{"compound": "Fr₂LaInI₆", "space_group": "Fm3̄m", "method": "PET-MAD-S 1.6 (machine-learned potential)", "ΔE_f [eV atom⁻¹]": -1.64}
{"compound": "PdRh2Zn", "space_group": "I-4m2", "method": "hybrid DFT (HSE06)", "ΔE_f [eV atom⁻¹]": -0.27}
{"compound": "MgGa2As2O7", "space_group": "R32", "method": "DFT (PBEsol)", "ΔE_f [eV atom⁻¹]": -1.70}
{"compound": "ordered Cd₀.₂Hg₀.₈S₀.₆Te₀.₄", "space_group": "R3m", "method": "DFT (r2SCAN)", "ΔE_f [eV atom⁻¹]": -0.25}
{"compound": "ScZrGa", "space_group": "P4/nmm", "method": "r2SCAN+D3(BJ)-ATM", "ΔE_f [eV atom⁻¹]": -0.44}
{"compound": "NaGaSnS₄", "space_group": "I4̄", "method": "hybrid DFT (HSE06)", "remark": "doubtful: it includes the strain energy of another functional's geometry", "ΔE_f [eV atom⁻¹]": -0.80}
{"compound": "Cd2MgS2Te", "space_group": "I-4m2", "method": "DFT (PBEsol)", "ΔE_f [eV atom⁻¹]": -0.77}
{"compound": "MgCd2Zn3Se6", "space_group": "Pmm2", "method": "DFT-LDA", "remark": "doubtful: it includes the strain energy of another functional's geometry", "ΔE_f [eV atom⁻¹]": -0.66}